| compound | space group | method | result |
|---|---|---|---|
| Tl2Cd3Te4 | P-4m2 | HSE06 | calculated E_g 1.36 eV |
| tetragonal YOCl | - | HSE06 | calculated minimum direct band gap 6.44 eV |
| V2SeS | P-6m2 | r2SCAN+rVV10 | net magnetization 0.00 Bohr magnetons per atom |
| MnO | R3m | r2SCAN+U | net magnetization 0.00 Bohr magnetons per atom |
| Mo2Tc3Ga3Ge7 | I4mm | r2SCAN | cell volume per atom 14.6 Å³ per atom |
| Cu2HgO4 | I41/a | PBE | ρ 8.00 g cm⁻³; E_coh 3.22 eV/atom |
| TaHf2LuO8 | C2 | HSE06 | calculated minimum direct band gap 5.53 eV |
| rock-salt FeH | - | r2SCAN | ρ 6.92 g cm⁻³; energy above the lowest-energy combination of other phases 60 meV atom⁻¹; E_coh 3.44 eV/atom; D(E_F) 0.39 per eV per atom |
| Ga2Fe | I-42d | r2SCAN | energy by which the lowest altermagnetic ordering is favored over its best non-AM competitor 153.9 meV per magnetic atom; average altermagnetic spin splitting 0.037 eV; maximum altermagnetic spin splitting 0.23 eV |
| CaLaNiO4 | I4mm | r2SCAN+rVV10 | cell volume per atom 12.2 Å³ per atom |
| TcMnO3 | Pnma | r2SCAN+U | energy by which the lowest altermagnetic ordering is favored over its best non-AM competitor 10.0 meV per magnetic atom; average altermagnetic spin splitting 0.038 eV; maximum altermagnetic spin splitting 0.25 eV |
| POF3 | R3m | PBE | E_form -2.45 eV/atom |